DFT results

According to r²SCAN, Zn₂MgO₃ (Cmc2₁, orthorhombic) has a heat of formation of -2.06 eV atom⁻¹.

According to r²SCAN+rVV10, SnIn₄Te₄ (Pa3̄, cubic) has a shear elastic modulus of 12 GPa and a modulus of elasticity of 30 GPa.

According to r²SCAN, La₃₁PbO₃₂Se₈S₁₆ (Pmm2, orthorhombic) has a heat of formation of -3.07 eV atom⁻¹.

At the r²SCAN+rVV10 level, the (105) surface of CuAcAs₂ (I4/mmm, tetragonal) shows an E_surf of 1.02 J m⁻².

According to RPBE, monoclinic cobalt monogermanide (C2/m, monoclinic) (remark: on (31−1)) has a double-layer capacitance (RPBE) of 15.8 μF/cm² and a DFT-RPBE potential of zero charge (pzc) of -0.26 V.

According to RPBE, the (0001) surface of CdBi₆Y₇Pb₂Te₂₄ (R3m, rhombohedral) has an adsorption energy of CO calculated with the RPBE functional of -0.02 eV.

According to HSE06, SnMg₇Ag₂Te₁₀ (P2, monoclinic) has a computed Eg (direct) of 1.09 eV and a computed E_gap with SO coupling of 0.96 eV.

According to r²SCAN+rVV10, Cs2GeSe3 (C2/m) has a volumetric mass density of 4.31 g/cm³, an energy relative to competing phases of -33 meV/atom and a cohesive energy of the solid of 3.36 eV atom⁻¹. Measurements on Cs2GeSe3 (monoclinic) find a density of 4.248 g/cm³ (X-ray density).